First-principles data

* CsBrF$_{6}$ (cesium hexafluorobromate(V)) [R$\bar{3}$m, No. 166], uniaxial strain ∥ [0001]: +1.5%: DD-PBE0 calculated E$_{g}$ (direct) 7.751 eV
* TaLaMg$_{2}$O$_{6}$ [R$\bar{3}$, No. 148], under 5 GPa: DD-RSH-CAM calculated E$_{g}$ (direct) 7.160 eV, median optical transition energy 11.87 eV
* 3R-tungsten(IV) sulfide [R3m, No. 160]: HSE06 hybrid DFT calculated E$_{g}$ (direct) 2.322 eV [observed: smallest direct gap = 2.06 eV (3R, 77 K, A exciton transition energy, exciton binding not added)]
* PdSBr [C2/m, No. 12], (001) biaxial strain, ε = +1.5%: GW (G0W0 from PBE) calculated E$_{g}$ (direct) 1.773 eV
* ReVMo$_{2}$Te$_{8}$ [Imm2, No. 44], (010) biaxial strain, ε = +2%: HSE06 hybrid DFT calculated E$_{g}$ (direct) 1.011 eV
* C$_{14}$H$_{12}$N$_{2}$O$_{4}$ [P$\bar{1}$, No. 2]: HSE06+D3(BJ) calculated E$_{g}$ (direct) 4.046 eV
* HfGeN$_{2}$O [Cc, No. 9], (001) biaxial strain, ε = -0.5%: ωB97X calculated E$_{g}$ (direct) 9.259 eV
* α-tin(II) oxide, uniaxial strain ∥ [110]: +2.4%: LDA+SOC calculated E$_{g}$ (direct) 1.806 eV [observed: unstrained SnO (P4/nmm): smallest direct gap = 2.5 eV]
* Cd$_{5}$ZnHg$_{6}$Se$_{4}$Te$_{8}$ [Fmm2, No. 42], [100], [010] shear strain component = +1.2%: HSE06 hybrid DFT calculated E$_{g}$ (direct) 0.497 eV
* BSe (boron monoselenide) [Fmm2, No. 42]: v2-sregTM calculated E$_{g}$ (direct) 3.125 eV
* AlLiC [P6$_{3}$/mmc, No. 194]: HSE06@PBE calculated E$_{g}$ (direct) 3.074 eV
* InKBr$_{3}$ [R$\bar{3}$, No. 148], constrained to the KInCl$_{3}$ lattice: HSE06 hybrid DFT calculated E$_{g}$ (direct) 1.919 eV
* POBr$_{3}$ (phosphoryl tribromide) [Pmn2$_{1}$, No. 31]: HSE06+D3 calculated E$_{g}$ (direct) 4.824 eV
* Ga$_{2}$Pb$_{2}$O$_{5}$ [Immm, No. 71], constrained to the Pb$_{2}$Al$_{2}$O$_{5}$ lattice: DFT (PBEsol) calculated E$_{g}$ (direct) 1.974 eV
* PtHf$_{3}$S$_{6}$Se$_{2}$ [P3m1, No. 156]: HSE06 hybrid DFT calculated E$_{g}$ (direct) 2.034 eV
* 2H delafossite CuYO$_{2}$, (10$\bar{1}$0) biaxial strain, ε$_{∥}$ = +2.4%, ε$_{⊥}$ = 0: GW (G0W0 from HSE06) calculated E$_{g}$ (direct) 4.347 eV
* Al$_{4}$In$_{2}$AsPSb$_{4}$ [Cm, No. 8]: r²SCAN0 calculated E$_{g}$ (direct) 1.161 eV
* C6H6Al2F2O4 [P-1]: ωB97X calculated E$_{g}$ (direct) 9.713 eV
* Hg$_{3}$SnS$_{4}$ [P$\bar{4}$3m, No. 215]: HISS calculated E$_{g}$ (direct) 1.823 eV, m$_{h}$* (harmonic average over directions) 0.921 m₀
* GaIn$_{2}$TeSe$_{2}$ [Cm, No. 8], uniaxial strain ∥ [100]: -1%: N12 calculated E$_{g}$ (direct) 0.563 eV
* Y$_{4}$In$_{3}$BN$_{8}$ [P3m1, No. 156], under 2.5 GPa: PBE0 calculated E$_{g}$ (direct) 1.841 eV
* HfRb$_{2}$Cl$_{4}$Br$_{2}$ [C2/m, No. 12], constrained to the Cs$_{2}$HfCl$_{4}$Br$_{2}$ lattice: HSE06 hybrid DFT calculated E$_{g}$ (direct) 5.085 eV
* TaYMgSrO$_{6}$ [F$\bar{4}$3m, No. 216]: SCAN calculated E$_{g}$ (direct) 3.663 eV
* MnAlGe [I4mm]: HSE06 hybrid DFT calculated E$_{g}$ (direct) 2.091 eV
* Al$_{3}$GaInY$_{2}$Sb$_{7}$ [Cm, No. 8]: HSE06 hybrid DFT calculated E$_{g}$ (direct) 0.507 eV
* CdGeIn$_{2}$O$_{5}$ [P3m1, No. 156]: HSE06 hybrid DFT calculated E$_{g}$ (direct) 1.950 eV
* C$_{16}$H$_{16}$N$_{2}$S$_{4}$ [P$\bar{1}$, No. 2], under 2 GPa: HSE06+D3 calculated E$_{g}$ (direct) 2.805 eV
* PdCs$_{2}$S$_{2}$ [Cmc2$_{1}$, No. 36], (100) biaxial strain, ε = -2.4%: GW (G0W0 from PBE) calculated E$_{g}$ (direct) 2.429 eV
* Al$_{3}$Ga$_{3}$Sb$_{2}$PAs$_{3}$ [Cm, No. 8], +3% strain along the [100] axis, no transverse cell relaxation: DFT (PBEsol) calculated E$_{g}$ (direct) 0.804 eV
* GaIn$_{3}$Sr$_{2}$O$_{8}$ [R$\bar{3}$m, No. 166]: DD-r²SCANH calculated E$_{g}$ (direct) 4.408 eV
* NbSr$_{3}$N$_{3}$ [Cmcm, No. 63]: SCAN0 calculated E$_{g}$ (direct) 2.723 eV
* TiS$_{2}$ (titanium disulphide) [P6$_{3}$mc, No. 186]: QSGW calculated E$_{g}$ (direct) 1.369 eV